First-principles data

Q: What does DFT-r2SCAN give for PdRhNiHf (Pmmm) (remark: metallic, and in good metals electrons carry most of the heat)?
A: The bulk-to-shear modulus ratio is 2.07, the speed of sound (longitudinal) is 5.16 km s⁻¹, the transverse speed of sound is 2.79 km s⁻¹, the Debye-averaged speed of sound is 3.12 km s⁻¹, the Debye characteristic temperature is 380 K and the amorphous limit of the lattice thermal conductivity is 1.0 W/(m K).